niobium selenide NbSe2 (P6_3/mmc), copper dopant on a niobium site (site 2 of 2), 1/12 substitution by mBEEF (remark: doubtful: it includes the strain energy of another functional's geometry) => ΔE_sub 3.87 eV
Ga4PAs2Sb (Pm) by r²SCAN => unit-cell edge length a 7.020 Å, cell length b 4.050 Å, length of lattice vector c 7.026 Å
Ba-Pd compound BaPd5 (P6/mmm), cadmium dopant on a palladium site (6-fold site), 1/30 substitution by GGA-PBEsol => D(E) averaged from about 0.4 eV below to about 0.4 eV above EF 0.831 states/eV per atom
In4Ga3AlP8 (Cm), neutral Ga vacancy (site 1 of 2), 32-atom cell by DFT-LDA (remark: doubtful: the moment doesn't fit the electron count, so bands are partly filled on this k-mesh) => total magnetization of the cell 0.802 μ_B, maximum local spin moment 0.496 μ_B
chalcopyrite CuAlS2, indium dopant on a copper site, 1/8 substitution by HSE (remark: doubtful: it includes the strain energy of another functional's geometry) => ΔE_sub 2.41 eV
yttrium silver palladium oxide YAgPd6O8 (Pm-3), neutral missing palladium atom, 32-atom supercell, referenced to the pure elements by r²SCAN+rVV10 => E_f 1.66 eV
strontium cobalt platinum oxide Sr2CoPtO6 (I4/m), (100) facet, 7.9 Å thin film by HSE (remark: doubtful: the run may have ended in a false, metastable or unconverged electronic or spin state) => computed E_gap 0.00 eV
Be6NiZn (R-3m), (11-20) surface, 9.2 Å film by HSE => electron work function 5.10 eV
ordered Cd0.5Hg0.5S(11-20) surface (P3m1), 10.4 Å thin film by DFT-LDA => CBM depth below vacuum 4.70 eV
Ni-Cu compound NiCu, (001) surface slab, approximately 8 Å in thickness, {10-11}-oriented in the parent hexagonal frame, platinum in place of the outermost copper by vdW-DF-cx => D(E) averaged from about 0.2 eV below to about 0.2 eV above EF 1.444 states/eV per atom, DOS spin polarization near EF -37.59 %, maximum local spin moment 0.403 μ_B
cobalt molybdenum silicide Co2MoSi3 (R3m), (11-20) facet, 5.7 Å thin film by HSEsol => computed E_gap 0.28 eV
ordered Mg1.5Zn0.5Au (P4/mmm) by SevenNet-0 (machine-learned potential) => enthalpy of formation -0.46 eV/atom
Au-Cu-Sn compound AuCu4Sn3 (Pmm2), platinum dopant on a gold site, 1/4 substitution by vdW-DF-cx (remark: doubtful: it includes the strain energy of another functional's geometry) => ΔE_sub 0.15 eV
In2Se5 (I4/m), (100) surface, 7.3 Å film by r²SCAN => valence band maximum below the vacuum level 6.18 eV
Ta-Mo-Fe compound Ta3Mo2Fe (P4/mmm) by PET-OMat-S (machine-learned potential) => elastic tensor component C44 54.26 GPa, ν_VRH 0.354, polycrystalline longitudinal elastic wave velocity vl 4.764 km s⁻¹, polycrystalline transverse sound velocity 2.266 km s⁻¹, Debye characteristic temperature from elastic data 300.6 K
niobium cobalt boride NbCoB2 (Pnma), rhodium dopant on a cobalt site, 1/8 substitution by rVV10 (remark: doubtful: it includes the strain energy of another functional's geometry) => ΔE_sub 0.76 eV
strontium hafnium oxide SrHfO3 (R-3c), antimony dopant on a hafnium site, 1/6 substitution by MS-PBEl (remark: doubtful: it includes the strain energy of another functional's geometry) => ΔE_sub 7.78 eV
ordered Si0.5Sn0.5 (I-4) by HSE => computed widest band gap in the vicinity of the Fermi level 0.992 eV, computed E_gap (HOMO-LUMO) 0.992 eV
Mo2SSe2Te, phosphorus dopant on a selenium site (site 2 of 2) in a sheet, 1/12 substitution by DFT-LDA => total magnetization of the cell 0.999 μ_B, maximum local spin moment 0.347 μ_B
bismuth selenide Bi3Se4 (R-3m), zirconium dopant on a bismuth site (site 2 of 2), 1/12 substitution by HSE12s => D(E) averaged from about 0.4 eV below to about 0.4 eV above EF 0.450 states/eV per atom
rubidium nickel bromide RbNiBr3 (P6_3/mmc), neutral missing nickel atom, 30-atom supercell, referenced to the pure elements by MACE-MPA-0 (machine-learned potential) (remark: not the ground state) => E_f 0.78 eV
titanium chromium aluminum carbide TiCrAlC (P-6m2) by MACE-MPA-0 (machine-learned potential) => G_VRH 104.6 GPa, E_Hill 257.1 GPa, elastic tensor component C11 288.3 GPa, elastic tensor component C12 84.34 GPa, elastic tensor component C13 97.80 GPa, elastic tensor component C33 283.3 GPa
Nb2W2Ge3Si5 (Pmm2), bismuth dopant on a germanium site (site 2 of 3), 1/6 substitution by PET-OMAD-S (machine-learned potential) => ΔE_sub 2.44 eV
CsAgPSe3 (P2_1/c), neutral interstitial lithium, 24-atom supercell, referenced to the pure elements by r²SCAN => E_f -0.13 eV